DFT results

Compound; Space group; Case; Theory; Remark; Result
AlBN2; R3m, No. 160; neutral v_Al, 64-atom supercell; LDA; doubtful: the run may have ended in a false, metastable or unconverged electronic or spin state; "total magnetization of the cell 0.001 μ_B; largest single-site spin moment (m_max) 0.000 μ_B"
AgSr4; I4/m, No. 87; -; HSE12s; -; calculated VBM–CBM gap 0.00 eV
Mo2Nb2S3Se5; Cm, No. 8; isolated sheet, thickness 1 layer; HSE06+D3(BJ); -; calculated VBM–CBM gap 0.46 eV
β-HgS; F-43m; V substituting for Hg, 1 in 27; r²SCAN; doubtful; substitution energy -1.55 eV
Ra2TeH2; I4/mmm, No. 139; (101) surface, 12.7 Å thick; TPSS; -; VBM depth below vacuum 2.60 eV
Pb8S5Se3; P-1; neutral Pb-on-Se antisite (site 2 of 2), 32-atom cell, from the pure elements; optB88-vdW; doubtful: it includes the strain energy of another functional's geometry; E_f 3.23 eV
Bi3SbSe6; P21/m, No. 11; (010) surface, 8.2 Å thick; HSE06; -; calculated VBM–CBM gap 1.95 eV
TaCu2LiSeS3; Cm, No. 8; -; PBEsol; doubtful; harmonic average of the effective mass of holes over crystal directions 0.791 m₀
BSe; -; sheet; LDA; -; EA 3.09 eV
La6PSb5; C2/m; (010) surface, 6.8 Å film; LDA; -; WF 3.89 eV
BaCaCuO3; C2/m; (100) surface, 12.4 Å film; r²SCAN; doubtful; WF 1.86 eV
AgBaI3; C2/m, No. 12; neutral v_Ba, 30-atom supercell; r²SCAN0; -; "calculated largest gap near E_F 3.151 eV; calculated gap between the highest occupied and lowest unoccupied levels 0.402 eV; total magnetization of the cell 0.000 μ_B; largest single-site spin moment (m_max) 0.317 μ_B"
CrCo2GaC; P4/mmm; neutral C vacancy, 30-atom cell; HSE06; -; "DOS within ~0.4 eV of E_F 0.286 states/eV per atom; spin polarization near the Fermi level -7.68 %; total magnetization of the cell 33.88 μ_B; largest single-site spin moment (m_max) 2.640 μ_B"
Cu6CaAs2; P4/mmm, No. 123; neutral v_As, 36-atom supercell; r²SCAN+D4; -; DOS within ~0.4 eV of E_F 0.294 states/eV per atom
scheelite-type MoSrO4; I41/a, No. 88; Zn_Mo, 1/8 substitution; HISS; -; "calculated gap between the highest occupied and lowest unoccupied levels 4.396 eV; total magnetization of the cell 4 μ_B; largest single-site spin moment (m_max) 0.837 μ_B"
Ga4PAs2Sb; Amm2, No. 38; neutral v_As, relative to the pure elements, supercell of 32 atoms; r²SCAN+D3(BJ); -; E_f 2.84 eV